## hydroxylated monoclinic (1̄11) HfO₂ with surface densities of 2.3 × 10¹⁴ cm⁻² terminal OH, 2.3 × 10¹⁴ cm⁻² bridging OH and 2.3 × 10¹⁴ cm⁻² H₂O, C atom (in C5H5Mg; bonded to H, 2 C and Mg; one of 5 alike) of the adsorbed product of the step O-H* + MgCp2 → O-Mg(C5H5)* + CpH, surface concentration Γ = 0.76 nm⁻²
r2SCAN ΔSCF on r2SCAN+rVV10 geometries results
remark: not checked against measurements; the product may have lower forms
C 1s core-level shift (CLS) referenced to the C atom with H, 2 C and Mg neighbors in an isolated MgCp2 molecule: -1.12 eV
C 1s initial-state shift with respect to C bound to H, 2 C and Mg in the gas-phase MgCp2 molecule: -0.15 eV
carbon 1s shift, final-state (screening) part, relative to C bonded to H, 2 C and Mg in gaseous magnesocene: -0.97 eV

## Ru(0001) with 1 ML of H in fcc sites, C atom (bonded to 2 H and 2 C) of intact adsorbed (3-aminopropyl)triethoxysilane, surface concentration Γ = 0.63 nm⁻²
RPBE ΔSCF on r2SCAN+rVV10 geometries results
remark: not checked against measurements; at best metastable, as a reacted form is lower; the hole is probably overscreened in this small cell
core-level C 1s binding-energy shift (relative to C bonded to 2 H and 2 C in gaseous APTES, after adding the adsorbate-free surface's work function): 0.04 eV